DFT results

[LDA] Ag5Bi2MgSe8 (#1), close pair: electronic density of states near the Fermi level (within about 0.4 eV) = 0.520 states/eV per atom
[LDA] CoO2Pd delafossite: electronic density of states near the Fermi level (within about 0.4 eV) = 0.449 states/eV per atom
[PBEsol] Co4Ni3Pd3 (#156), In on the Pd site (In_Pd) (site 1 of 3), 16.7% In: electronic density of states near the Fermi level (within about 0.4 eV) = 1.132 states/eV per atom, spin polarization ratio near the Fermi energy = -61.42 %, M_tot per cell = 19.13 μB, highest spin magnetic moment among all atomic sites = 1.916 μB
[PBEsol] AsNi5V (#123): electronic density of states near the Fermi level (within about 0.4 eV) = 0.945 states/eV per atom, spin polarization ratio near the Fermi energy = 18.83 %, highest spin magnetic moment among all atomic sites = 0.586 μB
[r²SCAN+SOC] NiS4V2 (#2), Cd on the vanadium site (Cd_V), 1 in 10: electronic density of states near the Fermi level (within about 0.4 eV) = 0.660 states/eV per atom
[OFR2] ReS5SeTa2 (#8), neutral Ta vacancy (V_Ta), 36-atom cell: electronic density of states near the Fermi level (within about 0.4 eV) = 0.461 states/eV per atom
[HSE06] Hf3N7Ti4 (#166), C on the N site (C_N) (site 1 of 4), 14.3% C: electronic density of states near the Fermi level (within about 0.4 eV) = 0.280 states/eV per atom
[r2SCAN] Ca2GaBi4 (I4/mmm) (remark: doubtful): electronic density of states near the Fermi level (within about 0.4 eV) = 0.402 states/eV per atom
[LAK] C2PSV4 (#187), neutral antisite S on the C sublattice (S_C), 32-atom cell: electronic density of states near the Fermi level (within about 0.4 eV) = 0.601 states/eV per atom
[HSE06] BiPd2Sr (#166), P on the Bi site (P_Bi), 1 in 8 (remark: doubtful): electronic density of states near the Fermi level (within about 0.4 eV) = 0.355 states/eV per atom
[PBEsol] Ti4TaNbP2 (Amm2): electronic density of states near the Fermi level (within about 0.4 eV) = 0.699 states/eV per atom, Voigt–Reuss–Hill shear modulus = 93.97 GPa, Hill Young's modulus EH = 240.5 GPa, maximum zone-centre vibrational frequency of the computational cell = 422.1 1/cm, formation energy referenced to the Cmcm phases of Ti2TaP and Ti2NbP = 0.053 meV atom⁻¹, Poisson's ratio νH in the Hill approximation = 0.280
[r2SCAN] InSb-IV (#63), W on the In site (W_In) (site 1 of 2), 1 in 12 (remark: doubtful: the cells may differ in a second way, such as a distortion that only some of them made, so their differences needn't come from the stated change): electronic density of states near the Fermi level (within about 0.4 eV) = 0.412 states/eV per atom
[HISS] C3N4OZr8 (#166): electronic density of states near the Fermi level (within about 0.4 eV) = 0.211 states/eV per atom
[SG4] Ag12Au3In (#42): electronic density of states near the Fermi level (within about 0.4 eV) = 0.273 states/eV per atom
[r2SCAN] NZr6 (#12), As on the N site (As_N), 1 in 4: electronic density of states near the Fermi level (within about 0.4 eV) = 0.860 states/eV per atom
[MS0] IMo4S2Se13Ta4 (#8): electronic density of states near the Fermi level (within about 0.4 eV) = 0.416 states/eV per atom
[WC] GeLa2SiZn6 (#38): electronic density of states near the Fermi level (within about 0.4 eV) = 0.279 states/eV per atom, formation energy referenced to the I4mm phases of LaZn3Si and LaZn3Ge = 0.005 meV atom⁻¹
[HSEsol] Mg3Si2 (#127), neutral Kr at an interstitial site (Kr_i), 40-atom cell: electronic density of states near the Fermi level (within about 0.4 eV) = 0.244 states/eV per atom
[HSE06] CN7Nb3Ti5 (#8): electronic density of states near the Fermi level (within about 0.4 eV) = 0.325 states/eV per atom
[LDA] MoSi2-type AlAu2, Cd on the Al site (Cd_Al), 1 in 16: electronic density of states near the Fermi level (within about 0.4 eV) = 0.262 states/eV per atom
[PBEsol] Ag7Ba2Mg (#115), neutral antisite Mg on the Ag sublattice (Mg_Ag) (site 4 of 5), 30-atom cell: electronic density of states near the Fermi level (within about 0.4 eV) = 0.437 states/eV per atom
[HSE06] Y10In3Te3 (P-62m), S substituting for Te, 1 in 6: electronic density of states near the Fermi level (within about 0.4 eV) = 0.537 states/eV per atom
[r2SCAN] As2Nb5Si (#15), neutral Si vacancy (V_Si), 32-atom cell: electronic density of states near the Fermi level (within about 0.4 eV) = 0.516 states/eV per atom
[r²SCAN+D3(BJ)+SOC] Nb6Zn7 (#166): electronic density of states near the Fermi level (within about 0.4 eV) = 0.613 states/eV per atom